{"formula": "LuSn2", "case": "slab model of the (001) surface, ~8 Å thick", "xc": "LDA+U", "density of states N(E) averaged over approximately EF ± 0.2 eV [states/eV per atom]": 0.526}